Relaxed structures from a DFT study of the aqueous cleavage of the Si-O bond of Si(OH)2F-OSiH3 (a cluster model of SiO2) by HF; 1 further explicit water

They can include metastable forms and fragments. Learned potentials proposed many of the starting structures.

The reactants' complex (2 F, 8 H, 4 O and 2 Si atoms, singlet), relaxed in B3LYP-D4 in a continuum of water:
16
pbc="F F F"
O -0.106 -0.129 -1.374
Si -0.79 -0.494 0.065
O -0.562 0.733 1.083
F -2.361 -0.725 -0.197
O -0.241 -1.859 0.7
Si 0.74 -2.694 1.737
F -0.607 3.25 0.087
O 0.328 2.525 -2.019
H -0.184 -0.737 -2.127
H -0.629 1.67 0.789
H 0.04 -2.859 3.031
H 2.003 -1.946 1.932
H 1.012 -4.015 1.13
H 0.275 1.544 -1.924
H -0.191 3.003 -0.816
H 1.273 2.734 -2.096

The products' complex (2 F, 8 H, 4 O and 2 Si atoms, singlet), relaxed in B3LYP-D4 in a continuum of water:
16
pbc="F F F"
O 0.127 -2.003 0.189
Si -0.873 -2.093 -1.061
O -1.015 -0.781 -1.972
F -2.343 -2.522 -0.584
O 0.819 0.418 0.987
Si 0.373 1.203 2.384
F -0.421 -3.342 -1.958
O 0.513 1.383 -1.519
H 0.398 -1.112 0.553
H 0.771 0.894 0.119
H 1.312 2.312 2.681
H -1.002 1.749 2.266
H 0.429 0.183 3.454
H -0.436 0.019 -1.848
H 1.313 1.469 -2.064
H 0.036 2.223 -1.626

An intermediate (2 F, 8 H, 4 O and 2 Si atoms, singlet), relaxed in B3LYP-D4 in a continuum of water:
16
pbc="F F F"
O 1.431 1.654 -0.085
Si 1.081 0.239 0.692
O 1.378 -0.645 -0.976
F 2.33 -0.655 1.229
O -0.41 -0.439 0.643
Si -1.786 -0.402 1.557
F 0.866 0.951 2.203
O -0.478 -0.393 -2.77
H 1.419 2.439 0.484
H 0.65 -0.532 -1.676
H -1.538 -0.98 2.899
H -2.279 0.989 1.699
H -2.797 -1.216 0.845
H -0.899 0.482 -2.731
H -1.198 -1.022 -2.602
H 2.229 -0.47 -1.412

An intermediate (2 F, 8 H, 4 O and 2 Si atoms, singlet), relaxed in B3LYP-D4 in a continuum of water:
16
pbc="F F F"
O -1.059 0.857 -1.688
Si 0.202 1.304 -0.718
O 1.742 0.725 -0.873
F -0.129 2.078 0.677
O -0.194 -0.306 0.201
Si -1.379 -1.464 -0.168
F 0.5 2.747 -1.528
O 1.283 -0.65 2.248
H -1.279 1.46 -2.413
H 2.353 1.336 -1.312
H -2.723 -0.865 -0.068
H -1.124 -2.035 -1.503
H -1.196 -2.496 0.878
H 0.392 -0.476 1.032
H 0.766 -0.779 3.06
H 1.845 -1.439 2.177
